With LAK on r²SCAN geometries, we obtain for a Zn atom (bonded to 4 O at 1.97 to 2.03 Å) in amorphous Ga-Zn mixed oxide with a molar Ga-to-Zn ratio of 1:1 (defect-free quenched configuration #2) (remark: such values missed their lab check; a learned potential made the glass) a C_Q(⁶⁷Zn) of 11.0 MHz. Calculations on a C atom (bonded to 3 H and Si; one of 2 alike) of intact adsorbed SiMe2(NMe2)2 on hydroxylated monoclinic ZrO2(-111), with 4.5 bridging OH per nm² (coverage 0.75 per nm²) with HSE06 ΔSCF on r²SCAN+rVV10 geometries (remark: its lab check passed, but had no case like this; a bond of the surface opens) yield a binding energy E_b of the carbon 1s level with respect to the vacuum level of the surface without adsorbates (calibrated to one measured line) of 289.61 eV. With optB88-vdW//rev-vdW-DF2, we obtain for the reaction N2H4* → 2 NH2* on Mo(110) precovered with 2.7 CH2CHCH2 per nm² (1.12 nm² cell) (remark: not checked against measurements) a ΔE_rxn (species adsorbed separately) of -3.05 eV. With HSE06 on r²SCAN geometries, we obtain for a Zn atom (bonded to 4 O; 2.53 Å from the defect) at interstitial H (charge -1; as a hydroxyl; nearest metals Zn at 2.4 Å, Zn at 2.5 Å, In at 2.7 Å, Zn at 2.9 Å and Zn at 3.3 Å) in In-Ga-Zn oxide (amorphous, 5:1:6 metal atomic ratio) (remark: such values missed their lab check; a learned potential made the glass; it may ionize in a larger cell; metals trap two of the electrons, and in HSE06 such forms are almost never as stable as charge +1) a C_Q(⁶⁷Zn) of -22.5 MHz. With HSE06 (relaxed in HSE06), we obtain for a substitutional nitrogen impurity (N_O) in amorphous InGaZnO₄ (3-fold O site, pre-defect distances 1.84/1.88 Å to Ga and 2.03 Å to Zn) (remark: a learned potential made the glass; not checked against measurements, and a related check on crystals missed; one site in one model) a donor ionization energy (+/0) of 0.88 eV, a (0/-) charge transition level below the CBM of 0.97 eV, a (+/-) charge transition level above the VBM of 1.70 eV, a (+/0) charge transition level above the VBM of 1.75 eV and an acceptor ionization energy (0/-) of 1.66 eV. Calculations on gaseous AlCl3(SMe2) (name: trichloro(dimethyl sulfide)aluminium) with CCSD(T)//ωB97X-D3(BJ) (remark: not checked against measurements) yield a vertical ionisation energy (VIE) of 10.85 eV, an adiabatic ionization potential (cation consists of loosely bound fragments) of 9.54 eV, an adiabatic EA (anion relaxes to weakly associated fragments) of 1.18 eV and a vertical detachment energy (VDE) of the anion as a loosely bound fragment complex of 4.98 eV. With HSE06, we obtain for N in an interstitial position (Nᵢ) in quartz (SiO₂) (P3₂21) (charge 0, spin 1/2, about C1 symmetry, nucleus: Si with 3 O at 1.60 to 1.61 Å and 1 N at 1.74 Å, 2.41 Å from the atom with the most spin) (remark: the isotropic part lacks core polarization) a ²⁹Si a_iso of 17.0 MHz and a ²⁹Si anisotropic HFCC A_aniso (A∥ = A_iso + 2A_aniso) of 0.95 MHz. With LDA, we obtain for wurtzite-type AlN with beryllium substituted on 8.33% and titanium on 8.33% of the cation sites (zero pressure, one Al₄₀Be₄Ti₄N₄₈ SQS) a v_L along c at constant D of 10.19 km/s. With LDA on r²SCAN+rVV10 geometries, we obtain for a free-standing (-101) slab of monoclinic (P21/c) HfO₂ with 6 cation layers (adsorbate-free) (remark: not checked against measurements) a surface energy σ (mean of both faces) of 1.6 J m⁻², an energy above the bulk monoclinic (P21/c) polymorph of 579.7 meV per cation and an absolute vacuum-level difference between the two surfaces of 0.00 eV. With r²SCAN, we obtain for Si-doped InAs (F-43m, 6.25% of As sites substituted, 1.1×10²¹ cm⁻³) (neutral dopants in a periodic supercell, lattice constants fixed at the undoped r2SCAN+rVV10 values, without SOC) (remark: not checked against measurements) a rigid-band E_V − E_F of the undoped host at the same hole density of 0.282 eV and a density of states at E_F with the host bands unperturbed and E_F shifted to give the same hole concentration of 6.3e+21 per eV per cm³. With r²SCAN, we obtain for a vacancy of O next to a vacancy of O in alpha-Al2O3 (R-3c) (charge -2) (remark: such values missed their lab check) an initial-state chemical shift of the O 1s binding energy with respect to the defect-free host, averaged over 2 atoms located 2.3 Å from the center of the defect of -1.04 eV, an initial-state chemical shift of the O 1s binding energy with respect to the defect-free host, averaged over 2 atoms located 2.5 Å from the center of the defect of -0.94 eV, an initial-state chemical shift of the O 1s binding energy with respect to the defect-free host, averaged over 2 atoms located 3.0 Å from the center of the defect of -1.41 eV, an initial-state chemical shift of the O 1s binding energy with respect to the defect-free host, averaged over 2 atoms located 3.4 Å from the center of the defect of -0.69 eV and an initial-state chemical shift of the O 1s binding energy with respect to the defect-free host, averaged over 2 atoms located 3.9 Å from the center of the defect of -0.94 eV. With r²SCAN-D4//PBE0-D3(BJ), we obtain for the gas-phase reaction VPhCl3 → VCl3 + Ph (remark: not checked against measurements) an enthalpy of bond dissociation at 298 K of 227.8 kJ/mol.